Ba2SrPbTe3S (Pm, #6)
functional: HSE06
calculated electronic band gap: 2.63 eV

1T-SiTe2 (P-3m1), on the lattice of AsTe2
functional: HSEsol+SOC
calculated electronic band gap: 0.00 eV

MoS3 (molybdenum trisulfide) (Imma, #74)
functional: LDA
calculated electronic band gap: 0.00 eV

BaPtO3 (barium platinate) (Cmcm, #63)
functional: HSE06
calculated electronic band gap: 2.49 eV